Calculated properties

We ran r²SCAN on the 13 O atoms (those within 4 Å of the defect) at interstitial H (charge -1; as H on metal; nearest metals Ga at 1.5 Å, In at 2.3 Å, Ga at 3.4 Å, Ga at 3.7 Å and Zn at 3.8 Å) in amorphous In-Ga-Zn oxide (In:Ga:Zn = 3:2:1) (remark: not checked against measurements; a learned potential made the glass; usually not the lowest form at this charge; includes a lasting rearrangement of the glass; without the cell's charged background, about 0.2 eV higher per unit of positive charge) and found that its mean initial-state ΔEB(O 1s) relative to the same atoms with no defect is -0.11 eV.
We ran PBEsol on rescaled r²SCAN geometries on a free-standing [001] nanowire (d = 0.58 nm) of Ru2Si (Pnma) (longitudinal transport at 300 K, one 15-atom Ru10Si5 unit per period) (remark: not checked against measurements; partly reconstructed from the ideal cut; functionals differ widely on its moments) and found that its conductance in the ballistic limit is 1.11 G₀, its ballistic conductance per unit area is 0.327 ×10¹⁵ S/m², its ballistic conductance per area normalized to the bulk value is 0.599, its σ/σ_bulk (same constant τ) is 0.222 and its ratio of majority-spin to total ballistic conductance is 48 %.
We ran harmonic transition-state theory on r²SCAN+rVV10//rev-vdW-DF2 on the reaction Ru(Me-amd)2(CO)2* → Ru(CH3NC(CH3)NCH2)(Me-amd)(CO)2* + H* on Ru(0001) precovered with 1.9 Me-amd per nm² (1.59 nm² cell, Me-amd: N,N'-dimethylacetamidinate) (remark: the same calculation in rev-vdW-DF2 missed its lab check on clean surfaces' barriers; may be too fast, as any rise to the separated fragments isn't counted) and found that its log10 of the forward rate constant in s⁻¹ at 200 °C is 9.3, its log10 of the forward rate constant in s⁻¹ at 300 °C is 10.0, its log10 of the forward rate constant in s⁻¹ at 400 °C is 10.4 and its log10 of the probability of reaction per impinging gas molecule at 300 °C, provided the layer does not block it is 0.0.
When an F atom (in C5HF6O2; bonded to C, and to Hf of the surface) of reacted hexafluoroacetylacetone (enol) (split into C5HF6O2 (on Hf) and H (on O)) on monoclinic HfO2(001) after fluorination, with 7.6 F atoms/nm² in bridge sites (adsorbed at a surface density of 0.95 × 10¹⁴ per cm²) is calculated with r²SCAN ΔSCF on r²SCAN+rVV10 geometries (remark: not checked against measurements; one of several forms of this termination; the surface is metastable, as it has a lower form; other products may be lower), the F 1s binding energy shift with respect to F bonded to C in Hhfac vapor, average of 3 like atoms is -0.50 eV, the initial-state part of the F 1s shift (relative to F bonded to C in gaseous Hhfac, a mean over 3 such atoms) is 0.99 eV and the final-state (screening) part of the F 1s shift (relative to F bonded to C in gaseous Hhfac, a mean over 3 such atoms) is -1.49 eV.
When Ba on Y's site in YAl3N4 (Cm) (an ordered alloy, with the pure elements as reservoirs) is calculated with r²SCAN with HSE06 band edges (remark: not checked against measurements), the midgap formation energy is 5.67 eV and the equilibrium charge state for a mid-gap Fermi level is -1 e.
When CH2C(CH2)NH* → CH2C(CH2)N* + H* on Hf/N-terminated HfN(100) is calculated with rev-vdW-DF2 (remark: not checked against measurements), the energy of reaction with all species adsorbed separately is 0.21 eV.
When a Ti-on-Hf substitution neighboring a Mg-on-Hf substitution in hafnium zirconate (Pc) (ordered phase of the alloy, minimum-energy defect configuration at each q) is calculated with HSE06 (remark: the pair may not be bound; the supercell may bias an open shell's anisotropy; not checked against measurements), the hydrostatic strain-induced shift in formation energy for charge state q = -3 at ΔV/V = -1.5%, with EF at the valence band maximum is 59 meV, the hydrostatic strain-induced shift in formation energy for charge state q = -3 at ΔV/V = +1.5%, with EF at the valence band maximum is -67 meV, the strain-induced shift in formation energy under -2% in-plane biaxial strain on (001), q = -3, EF = E_VBM is -52 meV, the strain-induced shift in formation energy under +2% in-plane biaxial strain on (001), q = -3, EF = E_VBM is -103 meV, the change in defect formation energy at -1% strain under uniaxial stress along [100], charge state -3, Fermi level at the VBM is -61 meV and the change in defect formation energy at +1% strain under uniaxial stress along [100], charge state -3, Fermi level at the VBM is 40 meV.
We ran rev-vdW-DF2 on NH2 adsorbate on a clean TaC(100) substrate (non-dissociative adsorption, θ = 0.78 nm⁻²) (remark: the same calculation in r2SCAN+rVV10 missed its lab check) and found that its adsorbate binding energy Eb (more negative = stronger binding) is -3.15 eV.
We ran r²SCAN on a Ga atom (bonded to 4 O; 3.71 Å from the defect) at an O vacancy holding one H (charge -1; as H on metal; the missing O was bonded to 1 In, 1 Ga and 1 Zn; nearest metals Ga at 1.8 Å, Zn at 2.1 Å, In at 2.6 Å, Zn at 3.0 Å and Ga at 3.2 Å) in amorphous In-Ga-Zn oxide (In:Ga:Zn = 1:2:1) (remark: not checked against measurements; a learned potential made the glass; it may ionize in a larger cell; metals trap two of the electrons, and in HSE06 such forms are almost never as stable as charge +1; without the cell's charged background, about 0.2 eV higher per unit of positive charge; with the core hole its sign may differ) and found that its Ga 1s binding energy shift in the initial-state approximation, relative to the Ga mean in the pristine film is -0.31 eV and its Ga 1s BE shift (initial state only, same atom, defective minus pristine) is -0.30 eV.
We ran r²SCAN on HSE06 geometries on an In-on-Ga substitution neighboring a Ca-on-Ga substitution in monoclinic gallium sesquioxide (charge +1, spin 1, on the Ga site with 6 O at a mean 2.00 Å and the Ga site with 6 O at a mean 2.00 Å, about C1 symmetry, nucleus: O with 2 Ga at 1.90 to 2.07 Å and 1 Ca at 2.31 Å, 3.67 Å from the atom with the most spin) and found that its ¹⁷O quadrupole coupling constant is -11.4 MHz and its integrated spin magnetization in the atom's Voronoi volume is 0.716 electrons.
When an O vacancy (charge -1; spin moment 1 μB; 0.6 Å into the amorphous SiO2 from the interface; nearest its centre are Si at 1.3 Å, Hf at 2.0 Å and O at 2.3 Å) in a stack of m-HfO2(001) on a-SiO2 is calculated with PBEsol on HSE06 geometries (remark: atoms' shifts narrowly missed their lab check; one small model of the interface), the defect-induced initial-state O 1s binding-energy shift for one atom 3.1 Å from the defect center (higher-valued of 2 site types at that distance) is -0.24 eV, the initial-state shift in the 2p binding energy of one silicon atom caused by the defect centered 3.3 Å away is -0.30 eV, the initial-state shift in the 4f binding energy of one hafnium atom caused by the defect centered 3.4 Å away is -0.43 eV, the initial-state contribution to the defect-induced Si 2p binding-energy shift ΔEB of an individual atom 3.5 Å from the defect center (algebraically lower of 2 distinct shifts at that distance) is -0.43 eV and the defect-induced initial-state Si 2p binding-energy shift for one atom 3.5 Å from the defect center (higher-valued of 2 site types at that distance) is -0.36 eV.
When the P6₃mc phase of GaN with 1.39% of its nitrogen atoms replaced by tin (6.1×10²⁰ cm⁻³) (periodic charge-neutral doping, pristine r2SCAN lattice constants, SOC not included) is calculated with LAK on r²SCAN geometries (remark: not checked against measurements), the theoretical mean energy of the in-gap dopant band (majority spin, VBM = 0) is 1.23 eV, the theoretical low-energy edge of the spin-majority impurity band (IB) in the forbidden gap, measured from the VB top is 1.14 eV, the theoretical in-gap impurity band (IB) upper edge for majority spin (VBM = 0) is 1.29 eV, the electron occupancy of the in-gap impurity band in the majority-spin channel is 100 %, the percentage tin character of the dopant-induced in-gap band in the majority spin channel is 34 % and the projection of the spin-up (majority) in-gap impurity band onto the atoms adjacent to Sn is 22 %.
When S on Si's site near the interface of pseudomorphic Si0.75Ge0.25 on Si(001) (3.3 Å deep in Si0.75Ge0.25, measured from interface 1) is calculated with HSE06 (remark: one site in one model; shallow levels aren't counted), the charge state with minimum formation energy at the Si0.75Ge0.25 VBM is 2 e and the lowest-energy charge state with the Fermi level at the Si0.75Ge0.25 CBM is 0.00 e.
When a Zn atom (neighbours O at 1.96, 2.03, 2.03 and 2.09 Å; nearest metal Zn at 2.71 Å; 3.99 Å from the defect) at an O vacancy (charge +2; the missing O was bonded to 1 In and 2 Ga; nearest metals In at 2.0 Å, Ga at 2.3 Å, Ga at 2.5 Å, Ga at 3.5 Å and Ga at 3.7 Å) in amorphous phase of In-Ga-Zn-O with 2:3:1 cation stoichiometry is calculated with HSE06 on r²SCAN geometries (remark: such values missed their lab check; a learned potential made the glass; includes a lasting rearrangement of the glass), the ⁶⁷Zn C_Q is -18.1 MHz and the asymmetry parameter η of the electric field gradient tensor is 0.56.
We ran a mean-field microkinetic model on optB88-vdW//rev-vdW-DF2 (worse than guessing on published processes) on the thermal Ni(dmap)2/O3 ALD process for Ni on Ni(111) (doses: 10 Pa for 2 s then 100 Pa for 10 s, with 5 s purges, dmap: 1-dimethylamino-2-propoxide) (remark: this model missed its lab check; the growth of metal is probably false, as such processes give oxides; the model has no sink for the precursor's carbon, so any that stays limits growth; saturation is unsure, as dense layers rebuild the surface; no growth of Ni, with solid NiO favoured; that may be false, as this functional puts deposition too far uphill; the precursor alone deposits more if its residues can form a compound) and found that its net growth per cycle (GPC) of Ni at 200 °C is 0.00 atoms/nm².
We ran transition-state theory on HSE06-D3(BJ)//r²SCAN+rVV10 with a CCSD(T) cluster correction on the reaction O-SiH2I* + N2O → O-SiHI(OH)* + N2 (oxidant's insertion; following O-H* + SiH2I2 → O-SiH2I* + HI; the grafted Si is bonded to one O of the surface) on α-cristobalite SiO2(101) with a single-silanol surface concentration of 4.9 × 10¹⁴ cm⁻² (A_cell = 1.63 nm²) (remark: not checked against measurements) and found that its decadic logarithm of the rate of passage over the barrier (s⁻¹ per empty site) starting from gas at 1 Torr and 100 °C is -19.9, its decadic logarithm of the rate of passage over the barrier (s⁻¹ per empty site) starting from gas at 1 Torr and 200 °C is -15.0, its decadic logarithm of the rate of passage over the barrier (s⁻¹ per empty site) starting from gas at 1 Torr and 300 °C is -11.8, its decadic logarithm of the rate of passage over the barrier (s⁻¹ per empty site) starting from gas at 1 Torr and 400 °C is -9.5, its lg(k/s⁻¹) for passage over the barrier from the adsorbed state at 100 °C is -14.1 and its lg(k/s⁻¹) for passage over the barrier from the adsorbed state at 200 °C is -8.5.